DFT results

Within r2SCAN+rVV10, (Ga, Ta) co-doped rutile TiO₂ with 1 Ga and 1 Ta on Ti sites in 16 formula units (lowest arrangement found, stress-free, space group Fmmm, the ideal rutile cell's axes a ≤ b) (remark: not checked against measurements) is found to have a unit-cell dimension a of 4.592 angstrom, a lattice parameter b of 4.592 angstrom, a cell length c of 2.960 angstrom, a V/Z of 31.20 Å³ and a maximum absolute deviation of the lattice angles α, β, γ from 90° of 0.1 °.
Within PBE0-D4//rev-vdW-DF2, solid Al(C8H20N3)Cl2 (C8H20N3 has SMILES CN(C)CC[N-]CCN(C)C) (hypothetical molecular crystal built by substitution in the Ga analogue's structure, P21/c, 4 f.u. in the primitive cell, crystallographic disorder replaced by an ordered arrangement) (remark: the same calculation in rev-vdW-DF2 missed its lab check on differences between like compounds) is found to have an energy of sublimation in the static-lattice approximation of 89.9 kJ mol⁻¹, a Δ_subH at 298 K (approximated by static Δ_subE − 2RT) of 84.9 kJ mol⁻¹ and a dispersion component (D4) of the static energy of sublimation of 89.8 kJ mol⁻¹.
one F atom on free-standing monolayer 1H-MoS2 with O in place of one S of the upper face (where it lands from above) was studied in r2SCAN+rVV10, where its highest harmonic vibrational frequency of the guest (sheet fixed) equals 323 cm^-1 and its 2nd highest guest harmonic frequency in the rigid-sheet approximation equals 131 cm^-1.
Within PBE0-D3(BJ)//ωB97X-D3(BJ), the reactant complex of the gas-phase protolysis HfF4 + HCOOH → Hf(HCOO)F3 + HF (singlet) (remark: not checked against measurements) is found to have a ΔH_298 with respect to the isolated reactants of -92.7 kJ mol⁻¹.
Within HSE06 on r2SCAN geometries, an O atom (neighbours Ga at 1.88 Å (which has 5 O), Zn at 2.06 Å (4 O), Zn at 2.07 Å (4 O), In at 2.21 Å (6 O); H at 2.21 Å; 2.21 Å from the defect) at interstitial H (charge 0; as H on metal; nearest metals Zn at 1.8 Å, Zn at 1.9 Å, In at 2.0 Å, Zn at 2.4 Å and Ga at 3.2 Å) in amorphous 2:1:1 indium-gallium-zinc oxide (remark: a learned potential made the glass; this form is never the stable one in HSE06) is found to have a s contribution to the local spin moment in the PAW sphere of 0.006 electrons and a p-orbital spin population in the atom's PAW sphere of 0.101 electrons.
Within rev-vdW-DF2, pseudomorphic copper on silver (100) (remark: the same calculation in r2SCAN+rVV10 missed its lab check on wetting) is found to have a formation energy per atom of monolayer 1 relative to the unstrained bulk metal (negative = wetting) of 0.47 eV, a film growth energy per atom for monolayer 2, referenced to the relaxed bulk metal of 0.04 eV, a film growth energy per atom for monolayer 3, referenced to the relaxed bulk metal of 0.07 eV, a change in surface free energy from the first ML at 0 K, with the metal chemical potential set to the bulk metal of 0.90 J m⁻², a binding energy per atom of the first monolayer relative to free atoms (positive = bound) of 3.13 eV and a subsurface burial energy of the first monolayer, per atom (negative if burial is favored) of -0.29 eV.
An O atom (neighbours Zn at 1.99 Å (which has 4 O), In at 2.12 Å (6 O), In at 2.16 Å (5 O), In at 2.34 Å (5 O); 2.47 Å from the defect) at interstitial H (charge -1; as H on metal; nearest metals In at 1.9 Å, In at 2.1 Å, In at 2.9 Å, In at 3.2 Å and In at 3.7 Å) in amorphous 3:1:1 indium-gallium-zinc oxide was studied in r2SCAN (remark: not checked against measurements; a learned potential made the glass; usually not the lowest form at this charge; includes a lasting rearrangement of the glass; without the cell's charged background, about 0.2 eV higher per unit of positive charge; with the core hole its sign may differ), where its O 1s XPS binding energy shift (initial-state approximation) referenced to the mean of all O sites in the defect-free film equals -0.33 eV and its initial-state contribution to the O 1s binding energy shift, referenced to the same atom with no defect present equals -0.36 eV.
Within transition-state theory on optB88-vdW//r2SCAN+rVV10, the reaction O-H* + MoO2Cl2 → O-MoO2Cl* + HCl at a full inhibitor layer of pyridine (bound by pyridine → pyridine*; 0.9 per nm²) on non-crystalline Al₂O₃ with 7.2 surface OH groups per square nanometer (supercell area 1.11 nm², p_gas = 10 Pa) (remark: not checked against measurements; one patch of a glass that a learned potential made; the slab has a lower form; with estimated vibrations) is found to have an Arrhenius activation energy at 400 °C, relative to the adsorbed state of 0.80 eV, a log10 of the first-order rate constant for reaction of the adsorbed species, in s⁻¹, at 400 °C of 7.2 and a lg of the reactive collision probability at the surface at 400 °C of 0.0.
gaseous TeO2F2⁻ (doublet, anion of: difluorodioxotellurium) was studied in ωB97X-D3(BJ), where its Hirshfeld atomic charge of Te equals 0.62 e, its charge on each oxygen atom by Hirshfeld partitioning equals -0.47 e, its charge on each fluorine atom by Hirshfeld partitioning equals -0.34 e, its net Hirshfeld spin population at the Te site equals 0.34, its Hirshfeld ρ_s per O atom equals 0.21 and its Hirshfeld ρ_s per F atom equals 0.11.
Within HSE06 on r2SCAN geometries, interstitially incorporated Al in amorphous SnO₂ (+3 charge state, average over supercells) (remark: not checked against measurements; a learned potential made the glass; a lower path may be missing) is found to have an energy barrier to migrate 10 Å from the most stable site of 3.00 eV.
polar o-HfO₂ with 6.25% of the cations replaced by Y and 1.56% of the O sites left vacant as compensation ((111) film, +1% biaxial strain, one Hf₃₀Y₂O₆₃ SQS) was studied in r2SCAN+rVV10, where its average QTAIM atomic charge of Y equals 2.24 e, its average QTAIM atomic charge of Hf equals 2.73 e and its average QTAIM atomic charge of O equals -1.37 e.
Within harmonic transition-state theory on rev-vdW-DF2, the surface reaction Ru(cyclo[C(CHCH₃)CHCHCHCH])_ads → Ru_ads + cyclo[C(CHCH₃)CHCHCHCH]_ads on Ru(0001) (remark: this method missed its lab check on barriers; the barrier may be too low, as DFT didn't follow the whole path) is found to have a log₁₀ of the forward rate constant k_f (s⁻¹) at 200 °C of 7.8, a log₁₀ of the forward rate constant k_f (s⁻¹) at 300 °C of 8.8, a log₁₀ of the forward rate constant k_f (s⁻¹) at 400 °C of 9.4 and a log₁₀(k_−1/s⁻¹), reverse step, per site with θ = 1 for each reacting adsorbate, T = 300 °C of 4.6.
C on an interstitial site at the deformation-type I2 stacking fault on (0001) in Zr (P6₃/mmc) was studied in RPBE on r2SCAN geometries (remark: not checked against measurements), where its segregation energy for the most stable site in the planar fault, with negative values meaning binding equals -0.033 eV.
Within HSE06, wurtzite GaN with Sb on 33.3% of the cation sites (stress-free, one quasi-random Ga32Sb16N48 cell, single domain) (remark: the same calculation in r2SCAN+rVV10 missed its lab check) is found to have a piezoelectric modulus d31 of 0.2 pm/V and a piezoelectric modulus d15 of 0.6 pm/V.
The band of the symmetric N-H stretch of NH2 bonded to Si (the lower in wavenumber of 2 such; one mode per cell) at the reacting site after the step N-H* + MoO2Cl2 → N-MoO2Cl* + HCl on (NH₂ + H)/Si(100)-(2×1) with one pair on every dimer and all pairs oriented alike along the row (1.2 nm² supercell) was studied in rev-vdW-DF2 (remark: not checked against measurements; the product may have lower forms), where its IR intensity per cell from the dynamic dipole normal to the surface equals 2.2 km/mol.
Within r2SCAN+rVV10, an As dangling bond (backed by one As, one Ga and one In) near the interface of Al2O3 on As-terminated In0.5Ga0.5As(001) (1.4 Å into the In0.5Ga0.5As from interface 2, the lower As-terminated (001) face of In0.5Ga0.5As against Al2O3, total charge 0, reaction: among the atoms of As• + HCl, a step that breaks As-H and forms As-H) (remark: one path at one site in one model; a more direct path may be much lower; not checked against measurements) is found to have a forward energy barrier of 1.46 eV and an E_a,rev of 1.57 eV.
Randomly distributed substitutional Mo on Si sites in Mo₃Si (Pm-3n) (mean over directions with stationary atoms, defect-to-lattice-site ratio 12.0:100, or 48% of the silicon positions) was studied in LDA + Kubo-Greenwood on PBEsol geometries (remark: not checked against measurements), where its residual resistivity ρ_0 equals 70.9 μΩ cm and its concentration-normalised residual resistivity of the defects equals 5.9 μΩ cm per % of sites.
the Σ3 (110)/(114)[1-10] asymmetric tilt grain boundary in CsCl-type IrAl was studied in r2SCAN (remark: not checked against measurements), where its work of separation (W_sep) equals 3.35 J m⁻².
Within TASK on r2SCAN geometries, heavily Sc-doped In₂O₃ (Ia-3) with 3.12% substitution on the In sublattice (9.5×10²⁰ cm⁻³) (periodic neutral impurity centers of point group 2, first coordination shell of 6 O, pristine r2SCAN lattice vectors, non-SOC calculation) (remark: not checked against measurements; another form is close in energy, and other methods may prefer it) is found to have a ratio of doped to pristine conduction band velocity where E_F would lie with one electron per dopant, corrected for the array's zone folding of 0.98, a spectral weight of the unfolded conduction band at the level corresponding to one electron per dopant of 98 %, a Sc contribution to the conduction band at the energy reached by filling it with one electron per dopant of 0.4 % and a wavefunction weight of the undoped conduction band on the replaced atom, at the nominal Fermi level for one electron per impurity atom of 1.7 %.
A C atom (bonded to 2 H and 2 C; C-C 1.52 to 1.53 Å; one of 2 alike) of intact adsorbed HexSH on dried amorphous SiO₂ substrate with exposed, strained silicon sites and 1.4 × 10¹⁴ free OH groups per cm² (surface coverage 0.69 nm⁻²) was studied in r2SCAN+rVV10 (remark: one small patch, and a learned potential made the glass; the surface is metastable, as it has a lower form), where its C–H bond length equals 1.10 angstrom and its height above the topmost non-hydrogen atom of the adsorbate-free surface equals 0.4 angstrom.
Ti on In's site in bixbyite In2O3 (Ia-3) (C2-symmetric In site, charge +1, no free-carrier scattering, 1e20 defects/cm³) was studied in PBEsol (partly with r2SCAN force constants) + T-matrix and Boltzmann transport (remark: the same calculation in r2SCAN missed its lab check on dopants that give free carriers; the defect's scattering is probably a little low), where its mean inverse phonon lifetime at 0.5 THz from defect-induced force-constant changes alone equals 0.011 ns⁻¹, its mean inverse phonon lifetime at 1 THz from defect-induced force-constant changes alone equals 0.18 ns⁻¹, its mean inverse phonon lifetime at 1.5 THz from defect-induced force-constant changes alone equals 1.0 ns⁻¹, its mean inverse phonon lifetime at 2 THz from defect-induced force-constant changes alone equals 4.0 ns⁻¹, its mean inverse phonon lifetime at 3 THz from defect-induced force-constant changes alone equals 23 ns⁻¹ and its mean inverse phonon lifetime at 4 THz from defect-induced force-constant changes alone equals 33 ns⁻¹.
gaseous RhCp⁻ (quartet, anion of: (cyclopentadienyl)rhodium) was studied in r2SCAN-D4//ωB97X-D3(BJ) (remark: the doublet is spin-contaminated, so the true gap may differ much), where its change in electronic energy from quartet to doublet equals 0.43 eV.
HCl-induced splitting of Al(OH)₂(H₂O)-SbH₂ (AlSb model cluster) at its Al–Sb bond under aqueous conditions (pathway with the new ligand coordinating to the metal first, 3 additional explicit waters, preformed etchant complex at 1 mol/L) was studied in PBE0-D3(BJ)/SMD//B3LYP-D4 (remark: this method missed its lab check; the change with temperature is unreliable; the metal has fewer neighbors than in many solids, so may react far more easily than its film; the metal may hold too few waters; ωB97M-V's barriers on metals are below measured ones), where its log10 of the Eyring rate constant per bond (s⁻¹) at 80 °C and 1 M preassociated etchant equals 6.9.
Within one-shot HSE06 on r2SCAN+rVV10 orbitals and geometries, a free-standing (011) film of 8 cation layers cut from monoclinic (P21/c) ZrO2 (in-plane lattice relaxed, with areas as cut, bare) (remark: not checked against measurements) is found to have a surface energy σ (mean of both faces) of 1.47 J m⁻² and an E − E(bulk monoclinic P21/c) of 434.4 meV per cation.